Relaxed structures from a DFT study of (CH3)2NNH2 adsorbed on Rh(111) precovered with 9.9 F per nm²

They can include metastable forms and reference structures, such as a clean host or a free molecule. Learned potentials proposed many of the starting structures, and made any amorphous part.

A slab (C2F10H8N2Rh64), relaxed in rev-vdW-DF2 with the first 32 atoms held:
86
Lattice="10.7803 0 0 -5.3901 9.336 0 0 0 25" pbc="T T F"
Rh 0 1.556 6
Rh 2.695 1.556 6
Rh 5.39 1.556 6
Rh 8.085 1.556 6
Rh -1.347 3.89 6
Rh 1.347 3.89 6
Rh 4.043 3.89 6
Rh 6.738 3.89 6
Rh -2.695 6.224 6
Rh 0 6.224 6
Rh 2.695 6.224 6
Rh 5.39 6.224 6
Rh -4.043 8.558 6
Rh -1.348 8.558 6
Rh 1.348 8.558 6
Rh 4.043 8.558 6
Rh 1.347 0.778 8.2
Rh 4.043 0.778 8.2
Rh 6.738 0.778 8.2
Rh 9.433 0.778 8.2
Rh 0 3.112 8.2
Rh 2.695 3.112 8.2
Rh 5.39 3.112 8.2
Rh 8.085 3.112 8.2
Rh -1.347 5.446 8.2
Rh 1.347 5.446 8.2
Rh 4.043 5.446 8.2
Rh 6.738 5.446 8.2
Rh -2.695 7.78 8.2
Rh 0 7.78 8.2
Rh 2.695 7.78 8.2
Rh 5.39 7.78 8.2
Rh 2.696 0.008 10.342
Rh -0.007 4.695 10.344
Rh 6.735 7 10.346
Rh 5.386 0.02 10.431
Rh 1.367 2.328 10.354
Rh 6.727 2.333 10.425
Rh 9.446 2.307 10.383
Rh 4.023 2.353 10.437
Rh 2.675 4.661 10.383
Rh 5.374 4.653 10.368
Rh 8.081 4.655 10.424
Rh -1.363 7.022 10.418
Rh 1.335 7.024 10.384
Rh 4.029 6.995 10.352
Rh 2.697 9.328 10.411
Rh 5.395 9.316 10.391
Rh -0.003 1.523 12.499
Rh 8.135 1.541 12.547
Rh -1.305 3.891 12.504
Rh 1.319 3.91 12.495
Rh -2.687 6.179 12.548
Rh 0.007 6.24 12.537
Rh 2.699 6.218 12.524
Rh 5.384 6.218 12.464
Rh -4.069 8.522 12.504
Rh -1.335 8.548 12.531
Rh 2.66 1.605 12.554
Rh 5.428 1.574 12.559
Rh 6.787 3.871 12.578
Rh 1.369 8.548 12.555
Rh 4.064 8.522 12.557
Rh 3.97 3.985 12.697
F 4.068 0.726 14.105
F -2.92 7.782 14.115
F 1.281 1.172 14.161
F 5.788 2.814 14.224
F -0.001 3.58 14.151
F 7.514 5.03 14.238
F 8.358 1.702 14.44
F 0.045 6.186 14.494
F 4.267 8.22 14.5
F 1.376 8.552 14.473
N 2.757 5.947 14.568
N 3.593 4.776 14.815
H 1.767 5.847 14.896
H 5.325 6.015 14.941
H 3.201 6.825 14.928
H 1.914 3.507 15.178
C 4.82 5.227 15.521
C 2.88 3.758 15.632
H 5.491 4.374 15.641
H 3.512 2.863 15.669
H 4.531 5.645 16.5
H 2.722 4.154 16.648

A slab (C2F10H8N2Rh64), relaxed in rev-vdW-DF2 with the first 32 atoms held:
86
Lattice="10.7803 0 0 -5.3901 9.336 0 0 0 25" pbc="T T F"
Rh 0 1.556 6
Rh 2.695 1.556 6
Rh 5.39 1.556 6
Rh 8.085 1.556 6
Rh -1.347 3.89 6
Rh 1.347 3.89 6
Rh 4.043 3.89 6
Rh 6.738 3.89 6
Rh -2.695 6.224 6
Rh 0 6.224 6
Rh 2.695 6.224 6
Rh 5.39 6.224 6
Rh -4.043 8.558 6
Rh -1.348 8.558 6
Rh 1.348 8.558 6
Rh 4.043 8.558 6
Rh 1.347 0.778 8.2
Rh 4.043 0.778 8.2
Rh 6.738 0.778 8.2
Rh 9.433 0.778 8.2
Rh 0 3.112 8.2
Rh 2.695 3.112 8.2
Rh 5.39 3.112 8.2
Rh 8.085 3.112 8.2
Rh -1.347 5.446 8.2
Rh 1.347 5.446 8.2
Rh 4.043 5.446 8.2
Rh 6.738 5.446 8.2
Rh -2.695 7.78 8.2
Rh 0 7.78 8.2
Rh 2.695 7.78 8.2
Rh 5.39 7.78 8.2
Rh 0.003 4.668 10.348
Rh 2.694 4.667 10.346
Rh -2.684 9.332 10.345
Rh 10.769 0.009 10.396
Rh 1.373 2.309 10.376
Rh 4.05 2.337 10.435
Rh 6.699 2.347 10.393
Rh 9.42 2.311 10.384
Rh -2.687 4.68 10.4
Rh 5.383 4.682 10.409
Rh -4.044 7.024 10.383
Rh -1.328 7.004 10.37
Rh 1.356 7.001 10.391
Rh 4.043 7.004 10.388
Rh -0.005 9.33 10.425
Rh 2.672 9.319 10.393
Rh 2.719 1.585 12.526
Rh 8.05 1.564 12.517
Rh -1.344 3.887 12.509
Rh 1.344 3.89 12.457
Rh 6.756 3.949 12.525
Rh -2.653 6.217 12.529
Rh 0.025 6.183 12.541
Rh 5.412 6.247 12.514
Rh -1.337 8.514 12.529
Rh 1.343 8.503 12.549
Rh -4.063 8.558 12.508
Rh 4.022 8.562 12.544
Rh -0.079 1.565 12.556
Rh 5.413 1.632 12.636
Rh 2.717 6.201 12.563
Rh 3.985 3.94 12.672
F 1.289 0.708 14.1
F -2.355 7.562 14.15
F 4.032 1.229 14.226
F 6.889 1.589 14.207
F -0.674 2.881 14.211
F 7.189 4.26 14.394
F 5.6 6.544 14.437
F 0.116 5.852 14.473
F 1.24 8.317 14.455
F 3.994 8.652 14.467
H 1.309 3.868 14.633
N 2.995 5.835 14.605
N 3.39 4.426 14.763
H 3.772 6.454 14.918
H 2.088 6.042 15.07
H 2.45 2.597 15.249
C 2.21 3.664 15.244
H 5.388 4.779 15.433
C 4.493 4.241 15.749
H 4.699 3.164 15.785
H 1.957 4.001 16.265
H 4.148 4.594 16.735

A slab (C2F10H8N2Rh64), relaxed in rev-vdW-DF2 with the first 32 atoms held:
86
Lattice="10.7803 0 0 -5.3901 9.336 0 0 0 25" pbc="T T F"
Rh 0 1.556 6
Rh 2.695 1.556 6
Rh 5.39 1.556 6
Rh 8.085 1.556 6
Rh -1.347 3.89 6
Rh 1.347 3.89 6
Rh 4.043 3.89 6
Rh 6.738 3.89 6
Rh -2.695 6.224 6
Rh 0 6.224 6
Rh 2.695 6.224 6
Rh 5.39 6.224 6
Rh -4.043 8.558 6
Rh -1.348 8.558 6
Rh 1.348 8.558 6
Rh 4.043 8.558 6
Rh 1.347 0.778 8.2
Rh 4.043 0.778 8.2
Rh 6.738 0.778 8.2
Rh 9.433 0.778 8.2
Rh 0 3.112 8.2
Rh 2.695 3.112 8.2
Rh 5.39 3.112 8.2
Rh 8.085 3.112 8.2
Rh -1.347 5.446 8.2
Rh 1.347 5.446 8.2
Rh 4.043 5.446 8.2
Rh 6.738 5.446 8.2
Rh -2.695 7.78 8.2
Rh 0 7.78 8.2
Rh 2.695 7.78 8.2
Rh 5.39 7.78 8.2
Rh 2.689 4.67 10.341
Rh 1.342 7.013 10.341
Rh 2.7 0.009 10.394
Rh 5.368 0.018 10.385
Rh 8.062 0.002 10.423
Rh 1.329 2.334 10.363
Rh 6.744 2.342 10.417
Rh 9.428 2.311 10.396
Rh 4.044 2.363 10.387
Rh -2.678 4.652 10.355
Rh 0.011 4.659 10.401
Rh 5.383 4.656 10.353
Rh -1.353 6.987 10.414
Rh 4.017 6.997 10.398
Rh 6.712 6.989 10.384
Rh 5.376 9.32 10.411
Rh -0.002 1.521 12.526
Rh 2.687 1.564 12.507
Rh 5.392 1.587 12.536
Rh -1.328 3.881 12.542
Rh 1.337 3.85 12.518
Rh 4.084 3.912 12.527
Rh 6.777 3.893 12.528
Rh -2.683 6.179 12.519
Rh -0.007 6.209 12.521
Rh 5.366 6.231 12.512
Rh 2.659 6.258 12.505
Rh -4.04 8.538 12.53
Rh 1.326 8.588 12.527
Rh 8.069 1.558 12.633
Rh 4.031 8.542 12.565
Rh -1.384 8.602 12.566
F 2.48 2.927 14.115
F 1.4 5.717 14.127
F 4.444 5.245 14.169
F 7.201 5.206 14.178
F 0.109 8.149 14.174
F -2.897 8.433 14.233
F 0.173 1.43 14.455
F 5.141 1.692 14.462
F -1.182 3.897 14.524
F 3.915 8.455 14.548
H 8.93 0.664 14.902
N 8.416 1.587 14.911
H 9.03 2.451 14.876
H 6.074 3.166 15.78
N 7.525 1.65 15.9
H 5.912 0.308 15.954
H 7.758 3.723 16.058
H 2.15 8.906 16.099
C 7.021 2.948 16.302
C 6.918 0.427 16.386
H 6.83 2.918 17.383
H 6.842 0.497 17.48

A slab (C2F10H8N2Rh64), relaxed in rev-vdW-DF2 with the first 32 atoms held:
86
Lattice="10.7803 0 0 -5.3901 9.336 0 0 0 25" pbc="T T F"
Rh 0 1.556 6
Rh 2.695 1.556 6
Rh 5.39 1.556 6
Rh 8.085 1.556 6
Rh -1.347 3.89 6
Rh 1.347 3.89 6
Rh 4.043 3.89 6
Rh 6.738 3.89 6
Rh -2.695 6.224 6
Rh 0 6.224 6
Rh 2.695 6.224 6
Rh 5.39 6.224 6
Rh -4.043 8.558 6
Rh -1.348 8.558 6
Rh 1.348 8.558 6
Rh 4.043 8.558 6
Rh 1.347 0.778 8.2
Rh 4.043 0.778 8.2
Rh 6.738 0.778 8.2
Rh 9.433 0.778 8.2
Rh 0 3.112 8.2
Rh 2.695 3.112 8.2
Rh 5.39 3.112 8.2
Rh 8.085 3.112 8.2
Rh -1.347 5.446 8.2
Rh 1.347 5.446 8.2
Rh 4.043 5.446 8.2
Rh 6.738 5.446 8.2
Rh -2.695 7.78 8.2
Rh 0 7.78 8.2
Rh 2.695 7.78 8.2
Rh 5.39 7.78 8.2
Rh 5.391 4.687 10.348
Rh 2.69 9.328 10.343
Rh 10.753 0.007 10.421
Rh 1.339 2.31 10.372
Rh 4.063 2.345 10.372
Rh 6.738 2.309 10.392
Rh 9.408 2.334 10.405
Rh -2.691 4.683 10.356
Rh -0.028 4.672 10.388
Rh 2.667 4.693 10.373
Rh -4.047 7.021 10.374
Rh -1.351 7.004 10.395
Rh 1.349 7.008 10.427
Rh 4.058 7.016 10.422
Rh -2.687 9.32 10.383
Rh 0.007 9.315 10.401
Rh 2.728 1.57 12.502
Rh 8.066 1.594 12.534
Rh -1.396 3.92 12.542
Rh 1.335 3.884 12.498
Rh 4.034 3.926 12.482
Rh 6.734 3.887 12.473
Rh -1.354 8.528 12.54
Rh 1.316 8.539 12.546
Rh 4.067 8.528 12.549
Rh -4.049 8.584 12.519
Rh 0.087 1.598 12.57
Rh 5.322 1.631 12.568
Rh 2.686 6.144 12.562
Rh -2.738 6.238 12.566
Rh -0.021 6.207 12.555
Rh 5.458 6.189 12.644
F 9.473 0.823 14.072
F 6.685 0.852 14.102
F 2.751 7.703 14.115
F 3.911 1.815 14.215
F 0.856 2.829 14.201
F 3.359 4.838 14.251
F -1.736 3.914 14.48
F 0.09 6.121 14.468
F -1.341 8.444 14.464
F -3.999 8.902 14.454
H 6.767 3.845 14.628
N -3.211 6.307 14.605
N 6.161 5.91 14.759
H -3.077 7.292 14.914
H -2.568 5.634 15.069
H 5.099 4.159 15.282
C 6.134 4.509 15.257
H 5.43 7.804 15.413
C 5.416 6.76 15.734
H 4.388 6.379 15.757
H 6.58 4.475 16.266
H 5.885 6.662 16.726

A slab (C2F10H8N2Rh64), relaxed in rev-vdW-DF2 with the first 32 atoms held:
86
Lattice="10.7803 0 0 -5.3901 9.336 0 0 0 25" pbc="T T F"
Rh 0 1.556 6
Rh 2.695 1.556 6
Rh 5.39 1.556 6
Rh 8.085 1.556 6
Rh -1.347 3.89 6
Rh 1.347 3.89 6
Rh 4.043 3.89 6
Rh 6.738 3.89 6
Rh -2.695 6.224 6
Rh 0 6.224 6
Rh 2.695 6.224 6
Rh 5.39 6.224 6
Rh -4.043 8.558 6
Rh -1.348 8.558 6
Rh 1.348 8.558 6
Rh 4.043 8.558 6
Rh 1.347 0.778 8.2
Rh 4.043 0.778 8.2
Rh 6.738 0.778 8.2
Rh 9.433 0.778 8.2
Rh 0 3.112 8.2
Rh 2.695 3.112 8.2
Rh 5.39 3.112 8.2
Rh 8.085 3.112 8.2
Rh -1.347 5.446 8.2
Rh 1.347 5.446 8.2
Rh 4.043 5.446 8.2
Rh 6.738 5.446 8.2
Rh -2.695 7.78 8.2
Rh 0 7.78 8.2
Rh 2.695 7.78 8.2
Rh 5.39 7.78 8.2
Rh 2.688 4.676 10.335
Rh -2.68 9.328 10.343
Rh 5.388 9.326 10.333
Rh 1.362 2.309 10.381
Rh 4.05 2.346 10.414
Rh 6.721 2.345 10.437
Rh 9.423 2.314 10.401
Rh -2.683 4.685 10.397
Rh -0.004 4.67 10.364
Rh 5.381 4.694 10.404
Rh -4.035 7.016 10.389
Rh -1.347 6.993 10.407
Rh 1.337 7.006 10.391
Rh 4.033 7.019 10.38
Rh -0.014 9.329 10.428
Rh 2.665 9.333 10.37
Rh 0.006 1.563 12.501
Rh 2.722 1.593 12.506
Rh -1.302 3.864 12.523
Rh 1.338 3.887 12.468
Rh 6.735 3.942 12.519
Rh 2.712 6.211 12.548
Rh 5.37 6.275 12.511
Rh -1.337 8.522 12.529
Rh 1.354 8.527 12.546
Rh -4.056 8.568 12.499
Rh 4.03 8.553 12.496
Rh 5.383 1.644 12.621
Rh 8.039 1.581 12.574
Rh -2.662 6.189 12.612
Rh 0.035 6.198 12.559
Rh 3.973 3.95 12.651
F 9.327 0.549 14.103
F 1.272 0.713 14.107
F 4.017 1.262 14.224
F 6.762 1.852 14.245
F 7.269 4.922 14.236
F -2.289 7.667 14.178
F -1.028 3.51 14.411
F 5.318 6.92 14.417
F 0.194 6.036 14.506
F 1.498 8.43 14.462
N 2.93 5.815 14.583
H 1.315 3.78 14.654
N 3.377 4.423 14.733
H 3.689 6.447 14.915
H 1.989 5.986 15.004
H 2.515 2.57 15.276
C 2.236 3.628 15.258
H 5.361 4.926 15.335
H 4.83 3.246 15.673
C 4.529 4.301 15.672
H 1.99 3.98 16.274
H 4.204 4.605 16.68
